| crystal | space group | theory | result |
|---|---|---|---|
| Ag16Cu8RuO4(PO4)7 | P1 | r2SCAN meta-GGA | highest magnetic moment on any atom 1.14 Bohr magnetons; J_s 0.04 T |
| HgAu₂GeSe₃S | Cm | HSE06+D3 | magnetization M 0.00 Bohr magnetons per atom |
| hexagonal ZnS | - | the study of doping limits (r2SCAN, against HSE06's band edges) | n-type pinning energy below the CBM 0.20 eV; p-type pinning level E_pin − E_VBM -0.45 eV |
| ThAlGe | I4₁md | r2SCAN meta-GGA | E_form -0.60 eV/atom |